Formula & Case & Method & Remark & O–Si bond length [Å] & Surface–adsorbate O–Hf bond length [Å] \\
\hline
α-cristobalite SiO2(101) with 4.9 single silanols per nm² & surface O atom (bonded to Si, and to Hf of the adsorbate; 0.3 Å below the adsorbate-free surface's top heavy atom) beside the adsorbed product of the step O-HfCl(OH)2* + H2O → O-Hf(OH)3* + HCl (earlier: HfCl4 binds at O-H and loses Cl as HCl, then H2O replaces the grafted group's Cl with OH, releasing HCl (twice)), coverage 0.61 per nm² & r2SCAN+rVV10 & the product may have lower forms & 1.61 & 1.94 \\